- SrCdHf$_2$N$_4$ (R-3m): r2SCAN+rVV10 E$_f$ -1.4 eV atom⁻¹
- LiAl4O5(OH)3 (Pm): r²SCAN E$_f$ -2.6 eV atom⁻¹
- Fr$_2$Cs$_2$Se (R-3m): r²SCAN E$_f$ -0.7 eV atom⁻¹
- GeS (Cmc21): r2SCAN+D4 E$_f$ -0.2 eV atom⁻¹; vs experimental value: GeS (Pnma): formation enthalpy = -69 kJ/mol (298 K)
- ordered Na$_{0.5}$Li$_{0.5}$Ca$_2$SbO (I4/mmm): r2SCAN+rVV10 E$_f$ -1.9 eV atom⁻¹
- MnRh$_2$O$_4$ (Fd-3m): r²SCAN E$_f$ -1.3 eV atom⁻¹
- Ti2B3O8 (C2): r2SCAN+U E$_f$ -2.9 eV atom⁻¹
- Cs$_2$Hf$_7$O$_{15}$ (C2/m): r²SCAN E$_f$ -3.5 eV atom⁻¹
- majindeite (Mg$_2$Mo$_3$O$_8$): r²SCAN E$_f$ -2.4 eV atom⁻¹
- Tb$_8$P$_2$S$_7$ (P-31m): r²SCAN E$_f$ -2.3 eV atom⁻¹
- BaS$_7$ (C2): r²SCAN E$_f$ -0.6 eV atom⁻¹
- InI (Fm-3m): r²SCAN E$_f$ -0.5 eV atom⁻¹; vs experimental value: InI (Cmcm): formation enthalpy = -116.3 kJ/mol (298 K)